When HfZr2TiN4 (C2/m) is calculated with HISS, the DOS within ~0.4 eV of EF is 0.305 states/eV per atom.
We ran HSE06 on the (010) surface of K2Li2ThS4 (C2/m) (8.2 Å film) and found that its surface energy γ is 0.72 J/m^2.
We ran N12-SX on a (010)-oriented surface of monoclinic Zn2Ag2TeO6 (C2/m) (d_slab = 4.6 Å) and found that its electron affinity χ is 3.39 eV.
We ran LDA on a rhodium atom occupying a molybdenum lattice site (Rh_Mo) in hexagonal Ir3Mo (P6_3/mmc) (1 out of 6) and found that its DOS within ~0.4 eV of EF is 0.778 states/eV per atom.
We ran r2SCAN on orthorhombic In2ScTe4 (Imma) and found that its DOS within ~0.4 eV of EF is 0.399 states/eV per atom.
When a (010)-oriented surface of orthorhombic Fe3Cr5 (Cmmm) (d_slab = 9.9 Å) is calculated with r2SCAN (remark: doubtful), the DOS within ~0.2 eV of EF is 0.644 states/eV per atom, the degree of spin polarisation around EF is -30.57 % and the largest single-site spin moment (m_max) is 3.043 μ_B.
When RhCo3 (Pm-3m) is calculated with HSE06, the DOS within ~0.2 eV of EF is 0.466 states/eV per atom, the degree of spin polarisation around EF is -60.73 % and the largest single-site spin moment (m_max) is 2.170 μ_B.
When a (100)-oriented surface of monoclinic V2GeO6 (C2/m) (d_slab = 6.9 Å) is calculated with r2SCAN, the calculated electronic band gap is 0.00 eV.
We ran r2SCAN on a tungsten atom occupying a zirconium lattice site (W_Zr) in cubic Laves phase Cr2Zr (1 out of 8) (remark: doubtful: the average over energy may be far from the value at the Fermi level itself, and can even change the other way) and found that its DOS within ~0.4 eV of EF is 0.691 states/eV per atom.
We ran PBEsol on a neutral Pt vacancy in PtCu6 (R-3) (28-atom cell) and found that its DOS within ~0.4 eV of EF is 0.342 states/eV per atom.
When orthorhombic ZnIr2NbCa (F222) is calculated with r2SCAN-L, the DOS within ~0.4 eV of EF is 0.533 states/eV per atom.
We ran r2SCAN on tetragonal Co2TmB2C (I4/mmm) (remark: doubtful) and found that its enthalpy of formation is -0.40 eV per atom.
When the (10-10) surface of Zr2Ga (P63/mmc) (8.3 Å film) is calculated with r2SCAN, the calculated electronic band gap is 0.00 eV. Experimentally, bulk Zr2Ga (C16, I4/mcm) has a band gap of 0 eV (a metal, no gap).
We ran PBEsol on a manganese atom occupying a tungsten lattice site (Mn_W) in trigonal Mo3WTaN5 (P3m1) (1 out of 4) and found that its DOS within ~0.4 eV of EF is 0.474 states/eV per atom, its degree of spin polarisation around EF is 3.33 % and its largest single-site spin moment (m_max) is 2.957 μ_B.
We ran r2SCAN+D3(BJ) on a two-dimensional crystal of monoclinic TaSnTiS6 (Cm) (1-layer-thick film) and found that its vacuum work function is 5.67 eV.
We ran PBEsol on a (110)-oriented surface of tetragonal NiCo2Fe (P4mm) (d_slab = 7.0 Å) and found that its vacuum work function is 4.78 eV.